Simulation summary

formula  space group  system  method  remark  result
β-Si3N4(0001) with 6.0 OH and 6.0 NH per nm²  -  reaction O-H* + Hf(NMe2)4 → O-Hf(NMe2)3* + HNMe2 (Hf(NMe2)4 = tetrakis(dimethylamido)hafnium), 1.50 nm² cell  rev-vdW-DF2//r²SCAN+rVV10  r2SCAN+rVV10 missed its lab check on barriers; a lower path may exist; the slab has a lower form  ΔE‡ (from the adsorbed state) -0.01 eV; transition-state energy referenced to the reactants at infinite separation -0.87 eV
the gas-phase dissociative ionization e⁻ + Mo(EtCp)(CO)2(NO) → Mo(CO)2(NO) + EtCp⁺ + 2 e⁻  -  -  PBE0-D3(BJ)//ωB97X-D3(BJ)  not checked against measurements; the double hybrid and the other functionals disagree; a ground state's spin is unsure  thermochemical threshold at 0 K 12.75 eV
an isolated pair of neutral Zn and La atoms  -  lowest electronic state found, positive if the La end is positive  scalar-relativistic r²SCAN  -  dipole moment at a separation of 1.3 Å 6.15 D; dipole moment at a separation of 1.4 Å 6.39 D; dipole moment at a separation of 1.5 Å 6.48 D; dipole moment at a separation of 1.6 Å 6.47 D; dipole moment at a separation of 1.8 Å 6.32 D; dipole moment at a separation of 2 Å 2.70 D
amorphous-phase InGaZnO$_4$  -  Ga atom (bonded to 4 O; 3.73 Å from the defect) at an O vacancy (charge 0; the missing O was bonded to 3 In and 1 Zn; nearest metals In at 1.7 Å, Zn at 1.7 Å, In at 2.3 Å, In at 2.6 Å and Ga at 3.6 Å)  r2SCAN  such values missed their lab check; a learned potential made the glass  gallium-71 quadrupolar coupling C_Q 11.1 MHz; η$_Q$ 0.10
polar o-HfO$_2$ co-doped on the cation sublattice with Sc (3.12%) and Nb (3.12%)  -  fully relaxed, one Hf$_{30}$ScNbO$_{64}$ SQS, lowest unconstrained polarization switching pathway found for 32 f.u.  r²SCAN+rVV10  not checked against measurements  polarization reversal barrier 57.6 meV per formula unit
C  Fd-3m  F on C's site, in its lowest form at each charge  r2SCAN  -  relaxation volume in charge state +1 with the Fermi level at the valence band maximum 6.4 Å3; relaxation volume ΔV$_{rel}$ of the +1 charge state, Fermi energy at the conduction band edge 7.2 Å3; lowest (most negative or least positive) strain derivative of the formation energy among defect orientations, (001) biaxial tension, charge state +1, Fermi level at the valence band maximum -324 meV/%; biaxial strain coefficient of the defect formation energy ((001) plane, tensile positive), highest value over all orientations, charge state +1, Fermi energy at the valence-band edge -313 meV/%; lowest slope of formation energy vs. tensile strain among defect orientations, uniaxial stress along [110], charge +1, Fermi level at the valence band maximum -173 meV/%; upper limit over orientations of the formation energy vs. tensile strain slope, uniaxial stress along [110], charge +1, Fermi energy at the valence band edge -147 meV/%
fragmentation of adsorbed Si$_3$H$_8$ into SiH$_3$SiH$_2$ and SiH$_3$ adspecies on Si-terminated TiSi$_2$(111), Strukturbericht C54  -  -  rev-vdW-DF2  an earlier saddle may be higher; it probably has a faster way to split  Si···Si distance in the TS, breaking bond 3.38 Å; absolute value of the transition-state imaginary frequency, frozen slab 131 cm-1; net Bader charge of the adsorbate at the transition state -0.42 e; ZPE correction to E$_a$,fwd 0.01 eV
amorphous multicomponent oxide with In, Ga and Zn cations in a mole ratio of 2:1:2  -  Zn atom (bonded to 4 O; 3.74 Å from the defect) at interstitial H (charge -1; as a hydroxyl; nearest metals Ga at 2.5 Å, Ga at 2.6 Å, Zn at 2.7 Å, Zn at 2.7 Å and Zn at 3.0 Å)  r2SCAN  such values missed their lab check; a learned potential made the glass; it may ionize in a larger cell; metals trap two of the electrons, and in HSE06 such forms are almost never as stable as charge +1; includes a lasting rearrangement of the glass  C_Q(⁶⁷Zn) -17.0 MHz; η$_Q$ 0.52